DFT results

HSE06 run on BeS3Te2Zn4 (R3m, #160) finished: formation energy = -0.7 eV per atom
r2SCAN run on Co8CuNiPd (Cm, #8) finished: formation energy = 0.0 eV per atom